Relaxed structures from a DFT study of the C vacancy at the Frank partial of interstitial type in C (Fd-3m)

They can include metastable forms and reference structures, such as a clean host or a free molecule. Learned potentials proposed many of the starting structures, and made any amorphous part.

The defect in the dipole's cell (C623, charge -1, net moment 1 μB), relaxed in r2SCAN:
623
Lattice="13.1884 -13.3421 0.0001 13.2961 13.3421 0.0001 0 0 10.0687" pbc="T T T"
C 16.672 -8.159 0.003
C 16.703 -6.635 0.026
C 12.286 -6.46 0.007
C 18.186 -6.268 0.046
C 9.331 -6.067 0.001
C 13.765 -5.96 0.019
C 9.317 -4.501 0.024
C 13.781 -4.417 0.042
C 19.702 -4.375 0.049
C 10.799 -3.913 0.041
C 18.283 2.032 0.033
C 15.312 3.943 0.026
C 12.339 4.425 0.041
C 16.787 4.552 0.001
C 12.347 5.966 0.018
C 13.822 6.473 0.002
C 9.408 6.619 0.031
C 9.434 8.147 0.011
C 18.217 -4.713 0.059
C 15.279 -3.951 0.058
C 19.742 -2.826 0.1
C 15.309 -2.378 0.083
C 10.791 -2.344 0.072
C 7.785 -1.939 0.08
C 16.815 -1.911 0.111
C 12.302 -1.814 0.076
C 12.31 -0.248 0.1
C 13.81 0.263 0.093
C 13.82 1.832 0.067
C 9.323 1.918 0.121
C 10.825 2.388 0.088
C 15.32 2.373 0.052
C 6.369 2.737 0.09
C 10.845 3.952 0.06
C 6.424 4.314 0.07
C 7.901 4.68 0.066
C 7.927 6.238 0.05
C 16.752 -0.249 0.151
C 9.332 0.304 0.184
C 7.854 -0.167 0.29
C 18.157 0.355 0.363
C 5.326 -0.9 1.009
C 3.87 -0.721 1.076
C 3.86 0.713 1.098
C 22.151 0.722 1.146
C 20.674 0.904 1.1
C 12.978 -12.578 1.173
C 15.843 -10.586 1.209
C 11.573 -10.531 1.204
C 12.998 -10.009 1.213
C 8.63 -8.692 1.222
C 13.01 -8.495 1.237
C 10.088 -8.065 1.235
C 14.472 -8.015 1.249
C 7.136 -6.294 1.239
C 7.118 -4.741 1.242
C 4.117 -3.131 1.19
C 21.946 -3.122 1.242
C 23.431 -2.756 1.223
C 5.548 -2.386 1.182
C 23.521 -1.251 1.186
C 22.156 -0.711 1.163
C 2.524 1.258 1.15
C 24.888 1.275 1.175
C 20.536 2.42 1.186
C 4.152 3.112 1.226
C 21.972 3.149 1.199
C 18.991 4.788 1.234
C 18.973 6.333 1.234
C 16.033 6.559 1.248
C 16.013 8.086 1.228
C 13.089 8.501 1.236
C 17.471 8.716 1.216
C 13.091 10.016 1.212
C 14.513 10.54 1.195
C 14.478 12.074 1.16
C 13.093 12.584 1.173
C 17.393 -8.732 1.26
C 18.915 -6.864 1.309
C 10.074 -6.533 1.256
C 14.495 -6.493 1.273
C 15.978 -6.064 1.288
C 11.547 -5.961 1.27
C 20.418 -4.964 1.308
C 16.01 -4.517 1.309
C 11.546 -4.414 1.294
C 17.494 -4.107 1.322
C 8.571 -4.03 1.287
C 13.042 -3.892 1.306
C 17.594 -2.517 1.339
C 8.54 -2.415 1.328
C 13.053 -2.336 1.33
C 19.098 -2.249 1.337
C 10.043 -1.83 1.341
C 14.568 -1.836 1.34
C 11.57 1.848 1.347
C 16.068 1.875 1.315
C 13.078 2.35 1.326
C 17.556 2.539 1.268
C 13.081 3.905 1.303
C 8.622 4.085 1.334
C 17.527 4.097 1.258
C 14.571 4.435 1.285
C 10.111 4.505 1.315
C 5.698 4.927 1.307
C 14.564 5.98 1.264
C 10.133 6.054 1.293
C 11.616 6.493 1.275
C 7.202 6.834 1.311
C 11.63 8.016 1.252
C 8.714 8.716 1.269
C 14.558 -0.26 1.36
C 10.069 -0.235 1.405
C 11.568 0.276 1.37
C 16.039 0.256 1.368
C 7.086 2.09 1.42
C 8.586 2.495 1.371
C 7.121 0.433 1.664
C 18.478 0.414 2.045
C 5.729 -0.067 2.158
C 20.154 0.18 2.329
C 4.63 1.047 2.345
C 13.659 -12.065 2.431
C 3.351 -2.726 2.437
C 3.242 -1.24 2.366
C 21.368 -1.058 2.415
C 1.85 -0.752 2.404
C 24.227 -0.75 2.428
C 1.843 0.756 2.412
C 24.218 0.759 2.422
C 22.82 1.248 2.401
C 12.415 12.072 2.434
C 13.703 -10.527 2.465
C 10.852 -10.034 2.466
C 15.149 -10.048 2.474
C 10.832 -8.528 2.489
C 15.19 -8.549 2.503
C 16.674 -8.157 2.521
C 12.284 -7.986 2.501
C 7.87 -6.731 2.499
C 16.706 -6.631 2.543
C 12.288 -6.458 2.524
C 9.332 -6.066 2.518
C 13.768 -5.957 2.536
C 9.317 -4.501 2.542
C 6.382 -4.312 2.489
C 6.322 -2.756 2.477
C 21.233 -2.54 2.5
C 18.358 2.029 2.454
C 4.861 2.516 2.478
C 22.732 2.739 2.451
C 19.783 2.813 2.462
C 15.321 3.937 2.548
C 19.732 4.356 2.484
C 16.796 4.54 2.526
C 21.186 5.076 2.486
C 12.348 5.966 2.536
C 16.777 6.097 2.512
C 13.823 6.473 2.52
C 9.407 6.619 2.549
C 18.241 6.764 2.495
C 13.818 7.998 2.498
C 9.433 8.147 2.528
C 18.216 8.298 2.483
C 10.912 8.548 2.508
C 15.267 8.544 2.483
C 10.944 10.049 2.482
C 15.236 10.046 2.457
C 12.385 10.533 2.467
C 18.188 -6.263 2.566
C 18.22 -4.703 2.579
C 13.787 -4.413 2.559
C 19.698 -4.356 2.598
C 10.8 -3.913 2.558
C 15.291 -3.944 2.57
C 19.749 -2.789 2.571
C 15.334 -2.37 2.588
C 10.793 -2.344 2.589
C 7.785 -1.939 2.598
C 16.879 -1.902 2.589
C 12.306 -1.814 2.593
C 16.921 -0.286 2.561
C 12.317 -0.249 2.618
C 13.827 0.26 2.609
C 13.831 1.828 2.587
C 9.323 1.918 2.638
C 10.827 2.387 2.606
C 15.338 2.366 2.57
C 6.369 2.737 2.607
C 10.845 3.952 2.578
C 6.424 4.315 2.587
C 12.34 4.425 2.559
C 7.901 4.68 2.585
C 7.927 6.239 2.569
C 9.333 0.304 2.702
C 7.854 -0.167 2.808
C 5.326 -0.9 3.526
C 3.87 -0.721 3.593
C 22.208 -0.711 3.646
C 3.86 0.713 3.615
C 22.196 0.729 3.63
C 20.735 0.924 3.602
C 12.982 -12.577 3.687
C 15.843 -10.585 3.726
C 11.575 -10.529 3.719
C 13 -10.008 3.729
C 8.631 -8.692 3.741
C 4.118 -3.131 3.708
C 23.439 -2.757 3.737
C 5.548 -2.386 3.699
C 23.552 -1.255 3.679
C 2.523 1.259 3.667
C 24.894 1.276 3.687
C 20.54 2.417 3.718
C 4.153 3.112 3.743
C 21.974 3.151 3.721
C 16.014 8.085 3.746
C 17.471 8.715 3.734
C 13.092 10.016 3.728
C 14.513 10.54 3.711
C 14.479 12.075 3.676
C 13.095 12.585 3.687
C 17.393 -8.731 3.777
C 13.011 -8.492 3.754
C 10.089 -8.064 3.753
C 14.475 -8.012 3.766
C 18.915 -6.862 3.827
C 10.075 -6.532 3.773
C 14.498 -6.488 3.79
C 7.137 -6.297 3.757
C 15.985 -6.056 3.805
C 11.548 -5.96 3.787
C 20.419 -4.962 3.83
C 7.118 -4.742 3.76
C 16.018 -4.501 3.826
C 11.547 -4.413 3.81
C 17.51 -4.088 3.842
C 8.571 -4.031 3.804
C 13.046 -3.89 3.821
C 21.949 -3.123 3.759
C 8.54 -2.415 3.845
C 13.06 -2.335 3.842
C 14.586 -1.835 3.847
C 16.118 1.842 3.82
C 13.084 2.347 3.842
C 17.606 2.416 3.784
C 13.085 3.903 3.819
C 17.555 4.052 3.777
C 14.576 4.43 3.802
C 10.112 4.505 3.833
C 18.996 4.773 3.755
C 5.698 4.928 3.825
C 14.566 5.977 3.781
C 10.133 6.055 3.81
C 18.975 6.327 3.754
C 11.616 6.493 3.792
C 16.035 6.556 3.766
C 7.203 6.834 3.832
C 11.631 8.016 3.769
C 13.09 8.502 3.753
C 8.716 8.716 3.788
C 17.567 -2.481 3.873
C 19.068 -2.104 3.949
C 10.045 -1.83 3.858
C 14.608 -0.268 3.852
C 10.07 -0.235 3.921
C 11.572 0.275 3.885
C 16.167 0.254 3.853
C 11.573 1.846 3.863
C 7.086 2.09 3.937
C 8.586 2.494 3.888
C 8.622 4.085 3.852
C 7.121 0.433 4.181
C 19.165 -0.596 4.429
C 5.728 -0.067 4.675
C 20.43 0.038 4.799
C 13.659 -12.065 4.949
C 3.242 -1.24 4.883
C 21.508 -1.051 4.922
C 1.85 -0.752 4.921
C 24.237 -0.751 4.943
C 1.843 0.756 4.929
C 24.23 0.759 4.937
C 4.63 1.047 4.863
C 22.839 1.248 4.914
C 13.703 -10.527 4.982
C 10.856 -10.034 4.983
C 15.149 -10.047 4.991
C 10.833 -8.528 5.006
C 15.191 -8.548 5.02
C 16.675 -8.155 5.038
C 12.285 -7.986 5.018
C 7.869 -6.735 5.017
C 12.288 -6.459 5.041
C 9.332 -6.067 5.036
C 6.382 -4.313 5.006
C 6.322 -2.757 4.994
C 3.351 -2.726 4.953
C 21.257 -2.528 5.023
C 4.86 2.516 4.995
C 22.74 2.738 4.969
C 19.781 2.78 5
C 19.728 4.34 5.009
C 16.804 4.518 5.039
C 21.186 5.07 5.006
C 16.782 6.088 5.024
C 13.824 6.472 5.036
C 18.241 6.76 5.011
C 13.819 7.998 5.014
C 9.435 8.147 5.046
C 18.216 8.296 4.999
C 10.914 8.548 5.025
C 15.267 8.544 4.999
C 10.948 10.05 4.999
C 15.236 10.046 4.974
C 12.388 10.533 4.984
C 12.422 12.072 4.95
C 16.707 -6.627 5.061
C 18.19 -6.259 5.083
C 13.767 -5.957 5.053
C 18.221 -4.693 5.098
C 9.318 -4.502 5.059
C 13.784 -4.415 5.076
C 19.7 -4.344 5.111
C 10.8 -3.913 5.075
C 15.283 -3.947 5.089
C 19.762 -2.778 5.139
C 15.315 -2.379 5.112
C 10.794 -2.344 5.104
C 7.785 -1.939 5.114
C 16.819 -1.914 5.136
C 12.31 -1.814 5.106
C 12.325 -0.25 5.126
C 13.847 0.259 5.116
C 13.841 1.824 5.096
C 18.351 1.96 5.074
C 10.828 2.386 5.122
C 15.351 2.353 5.081
C 6.369 2.737 5.125
C 15.328 3.926 5.059
C 10.846 3.951 5.094
C 6.424 4.315 5.105
C 12.341 4.424 5.074
C 7.901 4.68 5.103
C 12.349 5.965 5.052
C 7.927 6.24 5.087
C 9.408 6.619 5.066
C 16.829 -0.298 5.18
C 9.333 0.304 5.218
C 9.323 1.917 5.154
C 7.854 -0.168 5.324
C 18.289 0.155 5.304
C 5.325 -0.9 6.043
C 3.869 -0.721 6.111
C 3.859 0.713 6.133
C 20.78 0.894 6.105
C 12.983 -12.577 6.208
C 15.842 -10.585 6.244
C 11.576 -10.53 6.238
C 13 -10.008 6.247
C 4.117 -3.131 6.224
C 5.548 -2.386 6.216
C 23.578 -1.258 6.213
C 22.253 -0.712 6.182
C 22.231 0.726 6.161
C 2.522 1.259 6.185
C 24.896 1.276 6.209
C 20.552 2.394 6.229
C 21.978 3.144 6.239
C 17.471 8.715 6.25
C 13.093 10.017 6.246
C 14.514 10.54 6.229
C 14.479 12.075 6.194
C 13.096 12.585 6.207
C 8.632 -8.697 6.259
C 17.393 -8.73 6.294
C 13.011 -8.493 6.271
C 10.089 -8.067 6.27
C 14.474 -8.013 6.283
C 18.915 -6.86 6.344
C 10.074 -6.534 6.29
C 14.496 -6.489 6.307
C 7.136 -6.298 6.274
C 15.982 -6.058 6.323
C 11.547 -5.962 6.304
C 20.418 -4.952 6.349
C 7.118 -4.743 6.277
C 16.01 -4.506 6.345
C 11.545 -4.414 6.328
C 8.571 -4.031 6.321
C 13.041 -3.892 6.339
C 21.956 -3.121 6.28
C 23.448 -2.758 6.259
C 17.582 2.431 6.332
C 4.152 3.112 6.26
C 13.084 3.902 6.333
C 17.546 4.054 6.303
C 14.576 4.428 6.315
C 10.112 4.504 6.349
C 18.993 4.769 6.274
C 5.698 4.929 6.341
C 14.566 5.976 6.295
C 10.133 6.054 6.326
C 18.974 6.325 6.271
C 11.616 6.493 6.308
C 16.036 6.554 6.279
C 7.202 6.838 6.347
C 11.632 8.016 6.286
C 16.014 8.084 6.26
C 13.09 8.502 6.269
C 8.718 8.719 6.306
C 17.499 -4.094 6.365
C 17.54 -2.496 6.403
C 8.54 -2.415 6.361
C 13.053 -2.337 6.361
C 10.045 -1.83 6.374
C 14.566 -1.839 6.372
C 14.575 -0.265 6.388
C 10.071 -0.236 6.435
C 16.073 0.247 6.409
C 11.573 0.275 6.399
C 11.573 1.846 6.377
C 16.088 1.844 6.352
C 13.083 2.346 6.355
C 8.587 2.493 6.404
C 8.623 4.083 6.368
C 19.034 -2.111 6.482
C 7.086 2.089 6.454
C 7.12 0.432 6.698
C 18.999 -0.435 6.781
C 5.728 -0.067 7.192
C 20.369 0.062 7.263
C 3.241 -1.24 7.402
C 21.467 -1.051 7.425
C 1.849 -0.752 7.441
C 1.842 0.756 7.449
C 4.63 1.047 7.38
C 22.841 1.248 7.443
C 13.657 -12.066 7.469
C 13.703 -10.528 7.501
C 10.856 -10.035 7.502
C 15.149 -10.048 7.509
C 10.833 -8.529 7.524
C 15.19 -8.549 7.537
C 12.284 -7.987 7.535
C 7.869 -6.735 7.533
C 6.381 -4.312 7.522
C 6.322 -2.756 7.51
C 3.351 -2.726 7.471
C 21.245 -2.526 7.536
C 24.243 -0.751 7.472
C 24.231 0.759 7.464
C 4.86 2.516 7.512
C 22.74 2.737 7.49
C 19.778 2.773 7.516
C 19.727 4.337 7.523
C 21.185 5.068 7.522
C 16.777 6.094 7.539
C 18.24 6.763 7.527
C 13.819 7.998 7.531
C 18.216 8.297 7.515
C 10.915 8.547 7.543
C 15.267 8.544 7.515
C 10.95 10.048 7.519
C 15.236 10.047 7.491
C 12.39 10.533 7.504
C 12.425 12.072 7.476
C 16.674 -8.157 7.555
C 16.705 -6.63 7.578
C 12.286 -6.46 7.558
C 18.188 -6.261 7.6
C 9.332 -6.068 7.553
C 13.765 -5.959 7.571
C 18.216 -4.697 7.617
C 9.317 -4.502 7.576
C 13.78 -4.417 7.594
C 19.693 -4.342 7.627
C 15.277 -3.95 7.609
C 10.799 -3.914 7.592
C 15.302 -2.382 7.635
C 10.792 -2.344 7.622
C 7.785 -1.939 7.631
C 12.303 -1.815 7.626
C 12.313 -0.249 7.647
C 13.817 0.26 7.64
C 13.825 1.828 7.616
C 18.322 1.973 7.616
C 10.827 2.387 7.638
C 15.329 2.364 7.602
C 6.369 2.736 7.641
C 15.318 3.934 7.577
C 10.845 3.951 7.61
C 6.424 4.314 7.621
C 12.34 4.424 7.591
C 16.794 4.533 7.556
C 7.902 4.678 7.617
C 12.348 5.965 7.569
C 7.927 6.237 7.601
C 13.823 6.472 7.552
C 9.408 6.619 7.582
C 9.436 8.147 7.563
C 19.742 -2.757 7.664
C 16.802 -1.917 7.667
C 16.783 -0.29 7.726
C 9.333 0.304 7.734
C 9.323 1.918 7.671
C 7.854 -0.168 7.84
C 18.239 0.185 7.886
C 5.326 -0.9 8.56
C 3.87 -0.721 8.628
C 20.743 0.9 8.627
C 12.978 -12.578 8.73
C 4.117 -3.13 8.741
C 5.548 -2.385 8.733
C 23.554 -1.256 8.729
C 22.215 -0.713 8.699
C 3.859 0.713 8.65
C 22.199 0.723 8.677
C 2.523 1.258 8.702
C 24.888 1.274 8.733
C 20.541 2.4 8.748
C 14.513 10.54 8.747
C 14.478 12.075 8.716
C 13.093 12.584 8.73
C 15.842 -10.586 8.761
C 11.574 -10.531 8.757
C 12.999 -10.01 8.765
C 8.63 -8.696 8.775
C 17.393 -8.732 8.811
C 13.01 -8.494 8.789
C 10.088 -8.067 8.787
C 14.473 -8.014 8.801
C 10.074 -6.534 8.808
C 14.495 -6.491 8.825
C 7.136 -6.296 8.79
C 15.98 -6.061 8.84
C 11.546 -5.962 8.821
C 7.118 -4.742 8.793
C 11.544 -4.415 8.845
C 8.57 -4.031 8.838
C 21.95 -3.122 8.796
C 23.44 -2.758 8.774
C 17.558 2.474 8.843
C 4.152 3.111 8.777
C 21.974 3.145 8.756
C 17.532 4.075 8.815
C 14.569 4.434 8.833
C 18.989 4.777 8.786
C 14.563 5.98 8.812
C 10.133 6.054 8.844
C 18.973 6.329 8.785
C 11.616 6.493 8.826
C 16.032 6.561 8.795
C 11.631 8.016 8.804
C 16.012 8.087 8.777
C 13.09 8.502 8.788
C 8.715 8.715 8.819
C 17.471 8.716 8.766
C 13.093 10.016 8.765
C 18.915 -6.866 8.859
C 20.418 -4.97 8.857
C 16.007 -4.51 8.863
C 17.495 -4.1 8.882
C 13.039 -3.893 8.857
C 17.536 -2.498 8.922
C 8.54 -2.415 8.879
C 13.049 -2.337 8.881
C 10.043 -1.83 8.892
C 14.558 -1.839 8.894
C 14.551 -0.261 8.909
C 11.566 0.276 8.919
C 16.033 0.257 8.932
C 11.568 1.848 8.896
C 16.065 1.861 8.868
C 13.075 2.35 8.875
C 8.586 2.494 8.922
C 13.08 3.905 8.852
C 8.623 4.084 8.885
C 10.112 4.504 8.866
C 5.697 4.926 8.858
C 7.203 6.83 8.856
C 19.028 -2.127 9.007
C 10.068 -0.235 8.954
C 7.086 2.089 8.971
C 7.121 0.433 9.215
C 18.969 -0.409 9.392
C 5.728 -0.067 9.709
C 20.331 0.062 9.809
C 3.242 -1.24 9.919
C 21.428 -1.054 9.949
C 4.63 1.047 9.897
C 13.658 -12.066 9.986
C 13.703 -10.528 10.018
C 10.852 -10.037 10.019
C 15.148 -10.049 10.026
C 10.831 -8.53 10.041
C 7.869 -6.732 10.05
C 6.381 -4.311 10.039
C 6.322 -2.756 10.028
C 3.351 -2.726 9.988
C 21.235 -2.539 10.046
C 1.85 -0.752 9.958
C 24.216 -0.751 9.993
C 1.843 0.756 9.965
C 24.208 0.757 9.986
C 22.806 1.242 9.968
C 4.86 2.516 10.029
C 22.733 2.735 10.007
C 19.769 2.797 10.024
C 19.724 4.35 10.035
C 21.184 5.073 10.037
C 18.239 6.767 10.043
C 13.818 7.998 10.049
C 18.216 8.299 10.032
C 15.266 8.544 10.034
C 15.236 10.046 10.009
C 10.944 10.051 10.037
C 12.384 10.533 10.021
C 12.409 12.072 9.995
C 15.189 -8.55 10.054
C 12.283 -7.988 10.052
C 16.773 6.103 10.055
C 10.912 8.549 10.06
